bare Co(0001) vs. a-SiO2 (4.1 OH/nm²), initial uptake of (2,4-dimethylpentadienyl)(ethylcyclopentadienyl)ruthenium with no inhibitor, 10 Pa precursor partial pressure by transition-state theory on rev-vdW-DF2//r2SCAN+rVV10 (no better than guessing on published processes) (remark: this method missed its lab check on sticking probabilities; first steps on ideal surfaces, not a film's selectivity; one patch of a glass that a learned potential made; the slab has a lower form; this approach missed its lab check on selectivity; uptake on SiO2 is rough) -> decadic logarithm of the uptake rate ratio r(Co(0001))/r(SiO2) at 250 °C 7.2, decadic logarithm of the uptake rate ratio r(Co(0001))/r(SiO2) at 350 °C 5.1